First-principles data

DFT-LDA run on 1T-tin disulfide, 2D sheet, 4-layer stack finished: E_vac − E_CBM = 5.44 eV [experiment: SnS2 (P-3m1): electron affinity 4.24 eV]
DFT (PBEsol) run on ZrO2 (Pnma), (010) surface, 6.8 Å film finished: VBM depth below vacuum = 5.77 eV